LaCuO₂ (P6₃/mmc), temperature: 300 by Boltzmann equation in PET-MAD (on a structure that the potential relaxed and DFT didn't) → mean lattice thermal conductivity at 300 K by the Boltzmann equation in a learned potential 13.10 W/(m K), lattice thermal conductivity in its best direction at 300 K by the Boltzmann equation in a learned potential 15.70 W/(m K), lattice thermal conductivity in its worst direction at 300 K by the Boltzmann equation in a learned potential 11.9 W/(m K), ratio of the best direction's lattice thermal conductivity to the worst's at 300 K by the Boltzmann equation in a learned potential 1.32, mean lattice thermal conductivity with one isotope of each element at 300 K by the Boltzmann equation in a learned potential 13.20 W/(m K), mean width of the phonons, as a share of their frequency, at 300 K by the Boltzmann equation in a learned potential 2.4 %
PtAlF₇ (Imma), temperature: 300 by Boltzmann equation in PET-MAD, on a structure that the potential relaxed and DFT didn't → mean lattice thermal conductivity at 300 K by the Boltzmann equation in a learned potential 3.23 W/(m K), lattice thermal conductivity in its best direction at 300 K by the Boltzmann equation in a learned potential 3.98 W/(m K), lattice thermal conductivity in its worst direction at 300 K by the Boltzmann equation in a learned potential 1.84 W/(m K), ratio of the best direction's lattice thermal conductivity to the worst's at 300 K by the Boltzmann equation in a learned potential 2.16, mean lattice thermal conductivity with one isotope of each element at 300 K by the Boltzmann equation in a learned potential 3.24 W/(m K), mean width of the phonons, as a share of their frequency, at 300 K by the Boltzmann equation in a learned potential 2.9 %
ZnBrCl (Pna21), temperature: 300 by Boltzmann equation in PET-OMAD, on a structure that the potential relaxed and DFT didn't → mean lattice thermal conductivity at 300 K by the Boltzmann equation in a learned potential 0.64 W/(m K), lattice thermal conductivity in its best direction at 300 K by the Boltzmann equation in a learned potential 0.73 W/(m K), lattice thermal conductivity in its worst direction at 300 K by the Boltzmann equation in a learned potential 0.48 W/(m K), ratio of the best direction's lattice thermal conductivity to the worst's at 300 K by the Boltzmann equation in a learned potential 1.50, mean lattice thermal conductivity with one isotope of each element at 300 K by the Boltzmann equation in a learned potential 0.64 W/(m K), mean width of the phonons, as a share of their frequency, at 300 K by the Boltzmann equation in a learned potential 5.0 %
Y₂Si₂O₇ (yttrium pyrosilicate) (C2/m), temperature: 300 by Boltzmann equation in PET-MAD, on a structure that the potential relaxed and DFT didn't → mean lattice thermal conductivity at 300 K by the Boltzmann equation in a learned potential 8.06 W/(m K), lattice thermal conductivity in its best direction at 300 K by the Boltzmann equation in a learned potential 10.74 W/(m K), lattice thermal conductivity in its worst direction at 300 K by the Boltzmann equation in a learned potential 5.85 W/(m K), ratio of the best direction's lattice thermal conductivity to the worst's at 300 K by the Boltzmann equation in a learned potential 1.84, mean lattice thermal conductivity with one isotope of each element at 300 K by the Boltzmann equation in a learned potential 8.07 W/(m K), mean width of the phonons, as a share of their frequency, at 300 K by the Boltzmann equation in a learned potential 1.8 %
NaS (sodium disulfide) (P2₁/c), temperature: 300 by Boltzmann equation in PET-MAD (on a structure that the potential relaxed and DFT didn't) → mean lattice thermal conductivity at 300 K by the Boltzmann equation in a learned potential 1.60 W/(m K), lattice thermal conductivity in its best direction at 300 K by the Boltzmann equation in a learned potential 1.80 W/(m K), lattice thermal conductivity in its worst direction at 300 K by the Boltzmann equation in a learned potential 1.20 W/(m K), ratio of the best direction's lattice thermal conductivity to the worst's at 300 K by the Boltzmann equation in a learned potential 1.50, mean lattice thermal conductivity with one isotope of each element at 300 K by the Boltzmann equation in a learned potential 1.60 W/(m K), mean width of the phonons, as a share of their frequency, at 300 K by the Boltzmann equation in a learned potential 5.3 %
K₅Na₅Ga₂O₈ (Pmc2₁), temperature: 300 by Boltzmann equation in PET-MAD, on a structure that the potential relaxed and DFT didn't → mean lattice thermal conductivity at 300 K by the Boltzmann equation in a learned potential 1.00 W/(m K), lattice thermal conductivity in its best direction at 300 K by the Boltzmann equation in a learned potential 1.19 W/(m K), lattice thermal conductivity in its worst direction at 300 K by the Boltzmann equation in a learned potential 0.75 W/(m K), ratio of the best direction's lattice thermal conductivity to the worst's at 300 K by the Boltzmann equation in a learned potential 1.59, mean lattice thermal conductivity with one isotope of each element at 300 K by the Boltzmann equation in a learned potential 1.00 W/(m K), mean width of the phonons, as a share of their frequency, at 300 K by the Boltzmann equation in a learned potential 5.0 %
K3Ba2Bi3 (I-42m), temperature: 300 by Boltzmann equation in PET-MAD, on a structure that the potential relaxed and DFT didn't → mean lattice thermal conductivity at 300 K by the Boltzmann equation in a learned potential 0.30 W/(m K), lattice thermal conductivity in its best direction at 300 K by the Boltzmann equation in a learned potential 0.34 W/(m K), lattice thermal conductivity in its worst direction at 300 K by the Boltzmann equation in a learned potential 0.22 W/(m K), ratio of the best direction's lattice thermal conductivity to the worst's at 300 K by the Boltzmann equation in a learned potential 1.53, mean lattice thermal conductivity with one isotope of each element at 300 K by the Boltzmann equation in a learned potential 0.30 W/(m K), mean width of the phonons, as a share of their frequency, at 300 K by the Boltzmann equation in a learned potential 7.5 %
LiTm2PS2 (R3m), temperature: 300 by Boltzmann equation in PET-OMat, on a structure that the potential relaxed and DFT didn't → mean lattice thermal conductivity at 300 K by the Boltzmann equation in a learned potential 5.28 W/(m K), lattice thermal conductivity in its best direction at 300 K by the Boltzmann equation in a learned potential 7.12 W/(m K), lattice thermal conductivity in its worst direction at 300 K by the Boltzmann equation in a learned potential 1.59 W/(m K), ratio of the best direction's lattice thermal conductivity to the worst's at 300 K by the Boltzmann equation in a learned potential 4.47, mean lattice thermal conductivity with one isotope of each element at 300 K by the Boltzmann equation in a learned potential 5.29 W/(m K), mean width of the phonons, as a share of their frequency, at 300 K by the Boltzmann equation in a learned potential 2.3 %